[HSE06] baddeleyite (ZrO2), Al–Y defect pair (AlZr–YZr), charge -1, spin 1/2, about C1 symmetry, nucleus: Zr with 7 O at 2.03 to 2.35 Å, 2.17 Å from the atom with the most spin (remark: this charge is never the stable one; the isotropic part lacks core polarization): axial hyperfine parameter b of ⁹¹Zr (defined by A∥ = a + 2b) = -0.83 MHz
[r²SCAN on HSE06 geometries] ZrHfO4 (space group Pc, No. 7), N–Ta defect pair (NO–TaHf), polar orthorhombic phase, Hf and Zr in alternate (001) planes, charge +1, spin 1/2, on the O site with 2 Hf and 1 Zr at a mean 2.11 Å, about C1 symmetry, nucleus: Zr with 6 O at 2.03 to 2.26 Å and 1 N at 2.28 Å, 2.28 Å from the atom with the most spin (remark: hardly checked against measurements for such a metal; this charge is never the stable one; the isotropic part lacks core polarization; in a test radical the isotropic part was over 25% off the all-electron value): axial hyperfine parameter b of ⁹¹Zr (defined by A∥ = a + 2b) = -0.38 MHz